DFT results

* an intermediate of the gas-phase ligand exchange In(C2H5)2Cl + Zn(C2H5)2 → In(C2H5)3 + Zn(C2H5)Cl, singlet, with both the old and the new bonds, off the path: ωB97X-D3(BJ) In-Cl internuclear distance for the bond broken in going from reactants to products 2.54 Å, Mayer bond index of the In-Cl bond that the reaction cleaves 0.41, Zn-C internuclear distance for the bond broken in going from reactants to products 2.11 Å, Mayer bond index of the Zn-C bond that the reaction cleaves 0.76, indium–carbon distance for the bond that the reaction forms 2.46 Å, MBO(In–C) for the bond formed during the reaction 0.24